Compound, Case, Theory, Remark, "E_B(O 1s) (adsorbate-free surface E_vac = 0, calibrated to one experimental line) [eV]", ΔE_B(O 1s) relative to the substrate line [eV]
(101) face of alpha-cristobalite SiO₂ carrying 4.9 hydroxyls per square nanometre as single silanols, "surface O atom (bonded to Si, and to Hf of the adsorbate; 0.3 Å below the adsorbate-free surface's top heavy atom) beside the adsorbed product of the step Hf-O-H* + Sn(NMe2)4 → Hf-O-Sn(NMe2)3* + HNMe2 (earlier: HfCl4 binds at O-H and loses Cl as HCl, then H2O replaces the grafted group's Cl with OH, releasing HCl (three times)), coverage 0.61 per nm²", PBEsol ΔSCF on r²SCAN+rVV10 geometries, "its lab check passed, but had no case like this; the product may have lower forms", 536.76, -1.18